Task: estimate the TM result for a neutral W-on-Mn antisite defect in cubic WCrMn4 (F-43m) (24 atoms/cell) (remark: doubtful).
Answer: mean density of states in a window of roughly ±0.4 eV centred on E_F 1.202 states/eV per atom, spin polarization ratio near the Fermi energy -3.53 %, net spin magnetisation per cell 1.929 Bohr magnetons and largest single-site spin moment (m_max) 1.756 Bohr magnetons

Q: What does HSEsol give for a neutral W-on-Rh antisite defect (next to 12 Rh) in cubic WRh7 (Fm-3m) (32 atoms/cell)?
A: The mean density of states in a window of roughly ±0.4 eV centred on E_F is 0.575 states/eV per atom.

Q: What does r²SCAN give for a neutral V-on-Hf antisite in HfV2Ga4 (I4/mmm) (28-atom cell) (remark: doubtful)?
A: The mean density of states in a window of roughly ±0.4 eV centred on E_F is 0.455 states/eV per atom, the net spin magnetisation per cell is 1.653 Bohr magnetons and the largest single-site spin moment (m_max) is 2.311 Bohr magnetons.

Q: What does optPBE-vdW give for a neutral N interstitial defect in orthorhombic Cr3GaC (Cmcm) (30 atoms/cell)?
A: The mean density of states in a window of roughly ±0.4 eV centred on E_F is 0.987 states/eV per atom, the spin polarization ratio near the Fermi energy is 0.25 %, the net spin magnetisation per cell is 0.389 Bohr magnetons and the largest single-site spin moment (m_max) is 0.123 Bohr magnetons.

Q: What does HSE06 give for tetragonal Co3ZnGa2 (P4/mmm)?
A: The mean density of states in a window of roughly ±0.4 eV centred on E_F is 0.226 states/eV per atom.

Q: What does HISS give for tetragonal ZrIrGa5 (P4/mmm)?
A: The mean density of states in a window of roughly ±0.4 eV centred on E_F is 0.278 states/eV per atom.

Task: estimate the BEEF-vdW result for linzhiite (FeSi2).
Answer: mean density of states in a window of roughly ±0.4 eV centred on E_F 0.435 states/eV per atom

Task: estimate the mTASK result for a substitutional Ca impurity at the Ta site (3-fold site) in hexagonal TaN (P-62m) (1/18 substitution).
Answer: mean density of states in a window of roughly ±0.4 eV centred on E_F 0.145 states/eV per atom

Task: estimate the HISS result for a neutral vacancy on the Pd sublattice (8-fold site) in rhombohedral Ti3Pd4 (R-3) (28 atoms/cell).
Answer: mean density of states in a window of roughly ±0.4 eV centred on E_F 0.513 states/eV per atom

Q: What does r2SCAN+SOC give for a neutral In-on-Al antisite defect (site 4 of 4) in monoclinic In2Al2N3Sb (Pm) (32 atoms/cell)?
A: The mean density of states in a window of roughly ±0.4 eV centred on E_F is 0.118 states/eV per atom.

Task: estimate the r²SCAN result for a substitutional C impurity at the O site (next to 2 Ga and 1 Ir) in tetragonal IrGaO4 (I41md) (12.5% C doping).
Answer: mean density of states in a window of roughly ±0.4 eV centred on E_F 0.363 states/eV per atom

Q: What does r²SCAN give for a neutral Hf self-interstitial in hexagonal Hf4GaAsN2 (P-6m2) (32 atoms/cell) (remark: doubtful)?
A: The mean density of states in a window of roughly ±0.4 eV centred on E_F is 0.332 states/eV per atom.

Q: What does r2SCAN+SOC give for Au6In (P4/mmm) (remark: doubtful: the k-mesh, or the interpolation on it, may be too coarse)?
A: The mean density of states in a window of roughly ±0.4 eV centred on E_F is 0.319 states/eV per atom.

Q: What does rMS-RPBEl give for a neutral Mg-on-Rh antisite defect (14-fold site) in rhombohedral MgZr3Rh4 (R-3m) (32 atoms/cell)?
A: The mean density of states in a window of roughly ±0.4 eV centred on E_F is 0.709 states/eV per atom.

Task: estimate the r²SCAN result for Si substituting for Ga in VNiGa (P-6m2) (1 in 12).
Answer: mean density of states in a window of roughly ±0.4 eV centred on E_F 0.937 states/eV per atom

Q: What does r²SCAN give for a neutral vanadium-on-W antisite defect in rhombohedral WTi2VC4 (R-3m) (32 atoms/cell)?
A: The mean density of states in a window of roughly ±0.4 eV centred on E_F is 0.376 states/eV per atom.

Task: estimate the HSE06 result for a neutral Na self-interstitial in tetragonal Cs2NaNbOF5 (I4mm) (30 atoms/cell) (remark: doubtful: the average over energy may be far from the value at the Fermi level itself, and can even change the other way).
Answer: mean density of states in a window of roughly ±0.4 eV centred on E_F 0.266 states/eV per atom

Task: estimate the r²SCAN result for monoclinic BaMg7Al5 (Cm).
Answer: mean density of states in a window of roughly ±0.4 eV centred on E_F 0.379 states/eV per atom

Q: What does vdW-DF-C09 give for BaTaNb3O6 (I4/mmm)?
A: The mean density of states in a window of roughly ±0.4 eV centred on E_F is 0.261 states/eV per atom.

Task: estimate the HSEsol result for hexagonal Ti17Sn (P6/mmm) (pair in the close arrangement).
Answer: mean density of states in a window of roughly ±0.4 eV centred on E_F 0.646 states/eV per atom

Task: estimate the PBEsol result for BaAgVTe3 (P21/m).
Answer: mean density of states in a window of roughly ±0.4 eV centred on E_F 0.523 states/eV per atom, spin polarization ratio near the Fermi energy 87.16 %, Hill-averaged shear modulus G_H 20.36 GPa, Hill-averaged Young's modulus 52.51 GPa, largest single-site spin moment (m_max) 2.122 Bohr magnetons and ν_VRH 0.289

Task: estimate the WC result for Au substituting for Ni (site 5 of 5) in Co2Pd7Ni5 (P3m1) (20% Au).
Answer: mean density of states in a window of roughly ±0.4 eV centred on E_F 1.394 states/eV per atom, spin polarization ratio near the Fermi energy -61.92 %, net spin magnetisation per cell 8.774 Bohr magnetons and largest single-site spin moment (m_max) 1.998 Bohr magnetons

Q: What does HISS give for orthorhombic Ta2Ge (Pnma)?
A: The mean density of states in a window of roughly ±0.4 eV centred on E_F is 0.261 states/eV per atom.

Q: What does HSE06 give for a substitutional As impurity at the P site in trigonal TaCo2P2 (P-3m1) (1/12 substitution)?
A: The mean density of states in a window of roughly ±0.4 eV centred on E_F is 0.354 states/eV per atom.